α-cristobalite SiO2(101) with 4.9 single silanols per nm², reaction O-SiH2(NEt2)* + OH → O-SiH2(OH)* + NEt2 (ligand's substitution by a radical; following O-H* + SiH2(NEt2)2 → O-SiH2(NEt2)* + HNEt2; the grafted Si is bonded to one O of the surface), 1.63 nm² cell | r2SCAN+rVV10 | interatomic distance of the newly created Si-O bond in the reaction product 1.62 Å
corundum (Al₂O₃), Cuᵢ–Zn_Al center, charge 0, atom: Cu with 6 O at 2.00 to 2.14 Å and 2 Al at 2.17 to 2.31 Å, part of the defect | r2SCAN ΔSCF (remark: such values missed their lab check, which had only other elements) | Cu 2p XPS chemical shift vs. Cu on the Al site (q = -2) 2.44 eV | initial-state component of the Cu 2p XPS chemical shift, referenced to copper substituting for aluminum in the -2 charge state 2.42 eV | final-state component of the Cu 2p CLS (vs. Cu_Al with q = -2) 0.02 eV
F-substituted α-MoO₃(010) (initially bare, 3.1 O replaced per nm², 2 F per replaced O), in-plane supercell area: 1.29 nm2 | r2SCAN+rVV10 (remark: the slab may be too thin) | surface-modification-induced change in vacuum level relative to the electrostatic potential at the slab center -0.25 eV
uncovered (110) face of molybdenum, surface Mo atom (bonded to H and 10 Mo; level with the adsorbate-free surface's top heavy atom) beside reacted Hf(MeCp)2Me(OMe) (rearranged), at a coverage of 0.65/nm² | r2SCAN ΔSCF on r2SCAN+rVV10 geometries (remark: its lab check passed, but had no case like this; other products may be lower) | Mo 3d5/2 core-level binding energy relative to EF (calibrated against one experimental peak) 227.72 eV | Mo 3d5/2 core-level shift with respect to the substrate line -0.18 eV | initial-state contribution to the Mo 3d5/2 core-level shift relative to the substrate peak -0.07 eV | final-state relaxation term in BE(Mo 3d5/2) − BE(substrate Mo 3d5/2) -0.11 eV
amorphous In-Zn-O with In:Zn = 1:1, O atom (of a hydroxyl; neighbours Zn at 2.06 Å (which has 5 O), Zn at 2.14 Å (6 O), In at 2.18 Å (6 O); H at 0.972 Å; 0.97 Å from the defect) at interstitial H (charge +1; as a hydroxyl; nearest metals Zn at 2.5 Å, Zn at 2.5 Å, Zn at 2.5 Å, In at 2.7 Å and In at 2.8 Å) | r2SCAN with a full core hole (remark: such values missed their lab check; a learned potential made the glass; includes a lasting rearrangement of the glass) | defect-induced shift of the same atom's O K-edge onset 1.53 eV | O K-edge absorption centroid shift relative to the same atom without the defect 0.86 eV
amorphous Ga-Zn-O with Ga:Zn = 1:2, Ga atom (bonded to 5 O at 1.83 to 2.28 Å), quenched sample no. 6, free of defects | LAK on r2SCAN geometries (remark: such values missed their lab check; a learned potential made the glass; the sign means little, as η is near 1) | nuclear quadrupole coupling constant C_Q of ⁷¹Ga 28.7 MHz
uncovered (111) face of copper, surface Cu atom (bonded to 9 Cu, and to Ta of the adsorbate; 0.1 Å below the adsorbate-free surface's top heavy atom) beside the adsorbed product of the step TaCl5 → TaCl4* + Cl*, at a coverage of 1.14/nm² | r2SCAN on r2SCAN+rVV10 geometries (remark: the product may have lower forms) | ground-state partial charge on Cu from Bader analysis -0.30 e | Bader atomic charge q(Cu) in the core-hole final state, hole charge counted 0.18 e
diamond cubic Si, Cᵢ–Sb_Si center, overall spin moment 1 μB when the defect charge is 0, 0 μB when it is -1 | DD-r2SCAN (remark: such barriers missed their lab check, and real ones can be far lower) | classical electron capture barrier at charge 0 from the configuration coordinate diagram 0.01 eV | Marcus activation energy for electron capture by the defect in charge state 0 0.01 eV | Marcus barrier height for hole trapping at the defect with charge -1 1.11 eV
surface reaction Si₃H₈* + F* ⟶ SiH₃SiH₂SiH₂* + HF* over Si-terminated Mo₃Si(110) with 14.8 nm⁻² of preadsorbed F, periodic surface cell of 1.35 square nanometres | rev-vdW-DF2 (remark: this method missed its lab check on clean surfaces' barriers; the surface itself rearranges; the layer rearranges into a lower form than its reference; it may split as it lands; the layer has a lower arrangement that the search missed; the barrier may be too high, as the path starts above the reactants' lowest state; the layer rearranges into a higher form than its reference, and a lower one may exist; may include a further rebuilding of the surface) | Ea relative to separately adsorbed reactants 2.43 eV
ordered Hf₀.₅Zr₀.₅O₂ (Pc), Va_Zr–Va_O center, on the O sublattice with 1 Hf and 2 Zr neighbours, average bond length 2.11 Å, total magnetization 1 μB for q = -1 and 0 μB for q = -2 | r2SCAN (remark: one charge is never the lowest (negative U); such values missed their lab check) | luminescence band width at 0 K for capture of an electron by the defect with charge -1 0.58 eV
atomic H on CH₃-precovered (7.7 nm⁻²) Al/Co-terminated CoAl(110), periodic surface cell of 0.91 square nanometres | rev-vdW-DF2 (remark: this method missed its lab check on clean surfaces) | energy of formation from H₂(g) -0.46 eV | weakening of adsorption relative to the clean surface (positive if weaker) 0.27 eV
amorphous In-Ga-O with In:Ga = 2:1, O atom (bonded to 3 In; 2.80 Å from the defect) at an O vacancy holding one H (charge +1; as H on metal; the missing O was bonded to 2 In and 1 Ga; nearest metals In at 1.9 Å, Ga at 2.0 Å, In at 2.5 Å, In at 3.4 Å and In at 3.4 Å) | HSE06 on r2SCAN geometries (remark: such values missed their lab check; a learned potential made the glass) | ¹⁷O quadrupolar coupling constant C_Q 5.32 MHz
the reaction Rh(hfac)(CO)2* → Rh(hfac)(CO)* + CO* on Rh(211) precovered with 5.6 NH per nm², 1.78 nm² cell, hfac: hexafluoroacetylacetonate | r2SCAN+rVV10//rev-vdW-DF2 (remark: the same calculation in rev-vdW-DF2 missed its lab check on clean surfaces' barriers; the slab's lower magnetic state isn't used) | activation energy from the adsorbed reactant 0.27 eV | apparent activation energy relative to the gas-phase reactant -3.07 eV
baddeleyite-type HfO₂, W_Hf–La_Hf center, charge 0, spin 1/2, about C1 symmetry, nucleus: O with 1 W at 2.08 Å and 3 Hf at 2.18 to 2.29 Å, 2.08 Å from the atom with the most spin | r2SCAN on HSE06 geometries | e²qQ/h for ¹⁷O -2.24 MHz | site spin magnetisation (Voronoi-cell integration) 0.032 electrons
uncovered (0001) face of ruthenium, band of the symmetric Ru-C stretch of CH2 bonded to C and three Ru (mixed with the skeletal bend at Ru bonded to C and 9 Ru; 2 modes per cell) at the reacting site after the step ZnEt* → Zn* + Et* (earlier: ZnEt2 dissociates at its bond to Et), slab model with a cell area of 1.0 nm² | r2SCAN+rVV10 (remark: not checked against measurements; the product may have lower forms) | IR intensity per cell with the field normal to the surface 0.4 km/mol
beta-Ga₂O₃, Fe_Ga–F_O center, charge 0, spin 2, on the O site with 3 Ga at a mean 1.91 Å and the Ga site with 6 O at a mean 2.00 Å, about C1 symmetry, nucleus: Fe with 5 O at 1.98 to 2.19 Å and 1 F at 2.26 Å, part of the defect and with the most spin | PBEsol on HSE06 geometries (remark: transition-metal guests' couplings missed their lab check; the orbital term is left out, and may be large) | isotropic component of the ⁵⁷Fe A tensor -16.4 MHz | ⁵⁷Fe dipolar hyperfine parameter A_dip (A∥ = A_iso + 2A_dip) 4.84 MHz
a (111) superlattice of rock-salt MgO and ZnO, 2 and 1 cation planes in turn, stress-free, space group P-3m1, pseudocubic axes a ≤ b ≤ c, single domain at 0 K and fixed strain | PBEsol (remark: not checked against measurements; r2SCAN+rVV10 misses the rise in permittivity seen in real (Be,Mg)O films) | ⟨εs⟩ 14.2 | out-of-plane static dielectric constant 12.8 | static dielectric tensor component εaa 14.2 | static dielectric constant along b 14.2 | static εr along c 14.2
the aqueous cleavage of the Si-Si bond of Si(SiH3)(OH)2-SiH3 (a cluster model of silicon) by water, 1 further explicit water, in pure water, associative path | DLPNO-CCSD(T)/CBS//B3LYP-D4 plus ωB97M-V/SMD solvation (remark: this method missed its lab check) | ΔGRC relative to isolated reactants (T = 25 °C) 14.4 kJ/mol | Gibbs activation energy ΔG‡ of TS1 measured from the separate reactants (2 H transfers with formation of the Si-O bond, 25 °C) 124.0 kJ/mol | G(adduct intermediate) − G(separated reactants) at 25 °C 106.6 kJ/mol | ΔG‡ measured from the separated reactants at 25 °C (TS2: Si–Si scission and H transfer) 126.3 kJ/mol | free energy of the product complex with respect to the isolated reactants at 25 °C -90.2 kJ/mol
Hf(NH₂)Br* fragmentation step giving HfBr* + NH₂* on a HfN(100) slab with an Hf/N mixed termination | harmonic transition-state theory on rev-vdW-DF2 (remark: this method missed its lab check on barriers) | log₁₀ of the forward rate constant kf (s⁻¹) at 200 °C -3.8 | log₁₀ of the forward rate constant kf (s⁻¹) at 300 °C -0.9 | log₁₀ of the forward rate constant kf (s⁻¹) at 400 °C 1.1 | log10 of the site-normalized backward rate constant in s⁻¹ at unit coverages, 300 °C 12.0
distorted cubic TaN(100) without adsorbates, surface Ta atom (bonded to 5 N, and to Sn of the adsorbate; 0.7 Å below the adsorbate-free surface's top heavy atom) beside reacted Sn(NMe2)4 (split into C6H18N3Sn (on Ta) and C2H6N (on Ta)), at a coverage of 0.65/nm² | r2SCAN+rVV10 (remark: the thin slab distorts; the surface is metastable, as it has a lower form; other products may be lower) | distance from Ta to its nearest bonded N neighbour 2.17 Å | largest bond length d(Ta–N) 2.38 Å | Ta(surface)-Sn(adsorbate) bond distance 2.82 Å
ferroelectric NbLiO₃, point defect Cd_Li | r2SCAN | closest cadmium–oxygen distance, charge state +1 2.15 Å | off-centre displacement of the Cd atom at charge +1 0.25 Å
wurtzite AlN, Ti_Al–Ca_Al center, charge -1, spin 1/2, about Cs symmetry, nucleus: Al with 4 N at 1.83 to 1.90 Å, 3.1 Å from the atom with the most spin, mean of 2 alike | DD-PBE0 on HSE06 geometries (remark: the isotropic part lacks core polarization) | isotropic hyperfine parameter a for ²⁷Al 15.7 MHz | ²⁷Al dipolar hyperfine coupling b (A∥ = a_iso + 2b) 0.89 MHz
a single Mg adatom at a close-packed step of V(110) | transition-state theory on RPBE with PBEsol's prefactor (remark: the same calculation in r2SCAN+rVV10 missed its lab check on barriers; only a scale, as the barrier is under 3 kT) | terrace site-to-site jump frequency per path at 25 °C 3.1e+11 s⁻¹ | terrace site-to-site jump frequency per path at 100 °C 4.4e+11 s⁻¹ | terrace site-to-site jump frequency per path at 250 °C 6.3e+11 s⁻¹ | terrace site-to-site jump frequency per path at 400 °C 7.8e+11 s⁻¹
H in an interstitial position in amorphous In-Ga-Sn-Zn oxide (In:Ga:Sn:Zn = 2:1:1:2), mean over O sites with In2Sn1Zn1 coordination | r2SCAN (remark: a learned potential made the glass; not checked against measurements) | ΔE vs the average O site for the +1 charge state -0.06 eV
A-type La₂O₃, point defect Pdᵢ, each chemical potential set to the energy per atom of the pure element | HSE06 (remark: a lower state may be missing; a hybrid suits this metal reservoir poorly; not checked against measurements) | formation energy ΔEf with the Fermi level at the center of the bandgap 3.25 eV | ground-state defect charge for EF − EV = Eg/2 0.00 e | formation energy at the VBM for charge state +4 -3.39 eV | formation energy at the VBM for charge state +2 -1.42 eV | formation energy at the VBM for charge state +1 0.68 eV | formation energy at the VBM for charge state 0 3.25 eV
acid hydrolysis of the Si-O bond in SiH₃-OH by aqueous H₃O⁺, extra explicit waters: 3, etchant: 1 M, mechanism: associative | r2SCAN-D4/SMD//B3LYP-D4 (remark: this method missed its lab check; probably too high, as the hydronium must stay beside the bond) | effective activation Gibbs energy at 25 °C (maximum rise above the lowest preceding minimum, reactants included) 47.8 kJ/mol | common logarithm of the transition-state theory (TST) rate per bond per second in 1 molar etchant at 25 °C 4.4
beta-Si3N4 (P63/m), Re on Si's site, charge +2, spin 1/2, about Cs symmetry, nucleus: Si with 4 N at 1.71 to 1.77 Å, 3.05 Å from the atom with the most spin | HSE06 (remark: the isotropic part lacks core polarization) | smallest-magnitude principal value of the ²⁹Si hyperfine tensor -32.2 MHz | ²⁹Si A-tensor principal component of second-largest magnitude -32.6 MHz | ²⁹Si A-tensor eigenvalue of greatest magnitude -40.8 MHz
reaction Al(hfac)(CH3)* → Al(CH3)* + hfac* on Al/Cu-terminated η2-CuAl(001) (axes b < c < a), hfac: hexafluoroacetylacetonate | r2SCAN+rVV10//rev-vdW-DF2 (remark: the same calculation in rev-vdW-DF2 missed its lab check; a lower path, on which other bonds change too, may exist) | activation energy from the adsorbed reactant 2.19 eV
polar orthorhombic (Pca21) Hf₀.₅Zr₀.₅O₂ with Ba on 3.12% of the cation sites and compensating vacancies on 1.56% of the O sites, in-plane cell vectors of the polar phase's (001) plane scaled by -1% biaxial strain, own orientation of lowest energy, one special quasi-random Zr₁₆Hf₁₅BaO₆₃ cell | r2SCAN+rVV10 | effective coordination number around O 3.3 | mean bond length around O 2.129 Å
capacitor at V = 0 (film: wurtzite Zn₀.₆₇Mg₀.₃₃O (0001), both electrodes: RhAl (001) with Al termination), 8 cation planes thick, ordered alloy with zigzag chains of the rarer cation, CsCl-type RhAl strained to fit the film, single domain, at the interface that the polarization points away from | r2SCAN+rVV10 (remark: not checked against measurements; the electrode is strained by up to 5.8%; an interface reacted) | vertical distance between the outermost film cations and the electrode's surface plane 2.46 Å | intralayer buckling of the electrode's 1st layer 0.04 Å | Bader charge summed over the near half of the electrode, per interface area 7.52 e/nm² | mean Bader charge on the outermost oxygen atoms of the film -1.54 e | furthest extent of the film's oxygen beyond its last cation layer towards the electrode 0.71 Å
HfO₂ on In₃GaZn₂O₈ (both amorphous), added O atom (bonded to 1 O at 1.45 Å, 1 Zn at 2.12 Å and 1 Hf at 2.21 Å; 1.0 Å into the amorphous HfO2 from the interface) at interstitial O (charge 0; 1.0 Å into the amorphous HfO2 from the interface) in a stack | HSE06 ΔSCF (remark: atoms' shifts narrowly missed their lab check; one small model of the interface) | O 1s core-electron binding energy shift (ΔCEBE), zeroed at the interior average of the amorphous HfO₂ film without the defect 1.76 eV
InF₃ (011̄2) surface, ligand transfer F* + AlCl(CH3)2 → CH3* + AlFCl(CH3), which hands CH3 to a top In atom (originally bonded to 6 F; already with 2 CH3 in place of as many F), in-plane supercell area: 1.17 nm2 | r2SCAN+rVV10 (remark: not checked against measurements; other bonds change too) | energy of the separated products relative to the separated reactants 0.26 eV | reaction energy before product desorption, relative to the separated reactants -2.80 eV | energy to desorb the gaseous product 3.06 eV